First-principles data

Calculations on CH3CHCH2* → CH3CCH2* + H* on the Al-terminated NiAl(100) surface with harmonic transition-state theory on optB88-vdW//rev-vdW-DF2 (remark: the same calculation in rev-vdW-DF2 missed its lab check on barriers) yield a log10(k1/s⁻¹), forward step, T = 200 °C of 2.6, a log10(k1/s⁻¹), forward step, T = 300 °C of 4.5, a log10(k1/s⁻¹), forward step, T = 400 °C of 5.8, a 300 °C reverse rate constant per site at unit coverages, log10(k/s⁻¹) of 4.0 and a common logarithm of the reaction probability per molecule striking the surface from the gas at 300 °C of 0.0.
With harmonic transition-state theory on optB88-vdW//rev-vdW-DF2, we obtain for the elementary step Co(CH3CH(CH2)NC(CH3)NCH(CH3)CH3)* ⟶ Co* + CH3CH(CH2)NC(CH3)NCH(CH3)CH3* on Al/Co-terminated CoAl(110) (remark: the same calculation in rev-vdW-DF2 missed its lab check on barriers; the program warned about an electronic state; the barrier may be far too high, as the path may not begin at the reactant's lowest pose) a log10(k1/s⁻¹), forward step, T = 200 °C of 4.2, a log10(k1/s⁻¹), forward step, T = 300 °C of 5.7, a log10(k1/s⁻¹), forward step, T = 400 °C of 6.7 and a 300 °C reverse rate constant per site at unit coverages, log10(k/s⁻¹) of 3.3.
With harmonic transition-state theory on RPBE//rev-vdW-DF2, we obtain for the reaction H2O2* → OOH* + H* on Ni(111) (remark: only an estimate, as no saddle converged; a reactant or product has no intact minimum; further bonds break past the saddle) a log10(k1/s⁻¹), forward step, T = 200 °C of 6.1, a log10(k1/s⁻¹), forward step, T = 300 °C of 7.1, a log10(k1/s⁻¹), forward step, T = 400 °C of 7.8 and a common logarithm of the reaction probability per molecule striking the surface from the gas at 300 °C of -8.2.
Calculations on the dissociation of adsorbed RuOF4 into adsorbed RuF4 and O on Zn-precovered Ru(0001) (15.7 Zn atoms per nm²) (1.02 nm² of surface per periodic cell) with harmonic transition-state theory on optB88-vdW//rev-vdW-DF2 (remark: the same calculation in rev-vdW-DF2 missed its lab check on clean surfaces' barriers; an adsorbed state may be short-lived; the barrier may be far too high, as the path may not begin at the reactant's lowest pose; may be too fast, as any rise to the separated fragments isn't counted) yield a log10(k1/s⁻¹), forward step, T = 200 °C of 7.1, a log10(k1/s⁻¹), forward step, T = 300 °C of 7.9 and a log10(k1/s⁻¹), forward step, T = 400 °C of 8.5.
Calculations on CH3NCCH* → CH3N* + CHC* on the Sc/Si-terminated ScSi(010) surface (lattice parameters c < a < b) with harmonic transition-state theory on r2SCAN+rVV10//rev-vdW-DF2 (remark: the same calculation in rev-vdW-DF2 missed its lab check on barriers) yield a log10(k1/s⁻¹), forward step, T = 200 °C of -1.7, a log10(k1/s⁻¹), forward step, T = 300 °C of 0.9, a log10(k1/s⁻¹), forward step, T = 400 °C of 2.7 and a 300 °C reverse rate constant per site at unit coverages, log10(k/s⁻¹) of 7.6.
With harmonic transition-state theory on RPBE//rev-vdW-DF2, we obtain for dissociation of adsorbed CH3CC into CH2CC* and H* on Al-terminated ZrAl3(110) (D0₂₃ structure) a log10(k1/s⁻¹), forward step, T = 200 °C of 2.1, a log10(k1/s⁻¹), forward step, T = 300 °C of 4.0, a log10(k1/s⁻¹), forward step, T = 400 °C of 5.2 and a 300 °C reverse rate constant per site at unit coverages, log10(k/s⁻¹) of 4.0.
With harmonic transition-state theory on RPBE//rev-vdW-DF2, we obtain for the dissociation of adsorbed MoCl5 into adsorbed MoCl4 and Cl on Al-precovered Mo(110) (14.3 Al atoms per nm²) (1.12 nm² of surface per periodic cell) (remark: it may split as it lands; may be too fast, as any rise to the separated fragments isn't counted) a log10(k1/s⁻¹), forward step, T = 200 °C of 12.8, a log10(k1/s⁻¹), forward step, T = 300 °C of 12.8 and a log10(k1/s⁻¹), forward step, T = 400 °C of 12.8.
Calculations on the reaction CH3NCHCCH2* → CH2CCHNCH2* + H* on Al/Cu-terminated θ-CuAl2(101) with harmonic transition-state theory on rev-vdW-DF2 (remark: this method missed its lab check on barriers) yield a log10(k1/s⁻¹), forward step, T = 200 °C of 0.2, a log10(k1/s⁻¹), forward step, T = 300 °C of 2.3, a log10(k1/s⁻¹), forward step, T = 400 °C of 3.9 and a 300 °C reverse rate constant per site at unit coverages, log10(k/s⁻¹) of 8.2.